Computed values

an extra Mg atom in amorphous Al2SiO5 (charge +2, mean over cells' lowest sites) was studied in r2SCAN (remark: a learned potential made the glass), where its atoms-in-molecules (AIM) charge on Mg equals 1.79 e and its net spin magnetization equals 0 Bohr magnetons.
Within rev-vdW-DF2//r2SCAN+rVV10, the reaction H* + H* → H2(g) (recombinative desorption) at two neighbouring top atoms (C-H and C-H) on H-covered 4H-SiC(000-1) (0.98 nm² cell) (remark: not checked against measurements; its electronic state is in doubt) is found to have a ΔE_rxn (adsorbed products, before desorption) of 4.11 eV and an energy of desorption of the gaseous product of 0.07 eV.